DFT results

tetragonal Sr₃SiO₅ (tristrontium silicate) in P4/ncc, No. 130; MS-PBEl (remark: doubtful: it includes the strain energy of another functional's geometry); energy of formation: -2.9 eV/atom
SnSi4C in P3m1, N substituting for C, 1 in 4; DFT-HSE06; calculated gap between filled and empty levels: 0.000 eV
tetragonal Ba₄PBiO in I4mm, No. 107, neutral P monovacancy, cell size N_atoms = 35; DFT-PBEsol (remark: doubtful); net spin moment of the cell: 0.235 μB; largest spin moment on one atom: 0.007 μB
ordered InTe₀.₂₅Se₀.₃₇₅S₀.₃₇₅, neutral In on the Se site (site 2 of 3) in a sheet, 32 atoms per supercell, pure elements as reference; DFT-PBEsol; defect formation energy: 2.4 eV
cubic K₂NaCrF₆ in Fm3̄m, No. 225, (110) surface, 11.7 Å slab; HISS (remark: doubtful: it includes the strain energy of another functional's geometry); surface energy: 0.5 J/m2
MgCd2Zn5O8 in Pm, neutral Zn vacancy (site 3 of 5), 32-atom cell, from the pure elements; DFT-HSE06 (remark: doubtful: it includes the strain energy of another functional's geometry); defect formation energy: 6.7 eV
Li4OsH6 in R-3c; DFT-HSE06; calculated widest gap near the Fermi level: 4.024 eV; calculated gap between filled and empty levels: 4.024 eV
Nb10MoWSn4 in I-42m; DFT-r2SCAN; volume: 18 Å³/atom
rhombohedral ordered Hf₀.₂Ti₀.₈C in R3̄m, No. 166, neutral C monovacancy (site 3 of 3), 40 atoms per supercell, pure elements as reference; r2SCAN+SOC (remark: doubtful: it includes the strain energy of another functional's geometry); defect formation energy: 1.2 eV
rhombohedral AuCoO₂ in R3̄m, No. 166, (112̄0) surface, 4.3 Å slab; r2SCAN+rVV10; net moment: 0.6 μB/atom
tetragonal V₃Pd₂ in I4/mmm, No. 139, W replacing vanadium (13-fold site), on 1 of 15 sublattice sites; DFT-PBEsol; substitution energy: 0.5 eV
SnGe3SeSTe2 in Pm; PET-OMat-S (machine-learned potential); shear modulus (Hill average): 17.32 GPa; Young's modulus (Hill average): 39.21 GPa; highest zone-centre vibration of the computed cell: 253.1 cm⁻¹; energy of mixing from SnGe3Se2Te2 and SnGe3S2Te2 in the R3m structure: 1.014 meV/atom; Poisson's ratio (Hill average): 0.132; longitudinal speed of sound in a polycrystal: 2.787 km/s
NaAcFeH6 in P3m1, neutral Na-on-Fe antisite, 54-atom cell, from the pure elements; MS0 (remark: doubtful: it includes the strain energy of another functional's geometry); defect formation energy: 2.5 eV
rhombohedral K₄HgP₂ in R3̄m, No. 166, (112̄0) surface, 5.6 Å slab; DFT-r2SCAN; electron affinity: 1.3 eV
triclinic HfTi₂N₃ in P1̄, No. 2; DFT-r2SCAN; density of states within about 0.4 eV of the Fermi level: 0.410 states/eV per atom
TiAl3-type Pd₃In in I4/mmm, No. 139, Be replacing Pd (site 2 of 2), on 1 of 24 sublattice sites; DFT-PBEsol; density of states within about 0.4 eV of the Fermi level: 0.445 states/eV per atom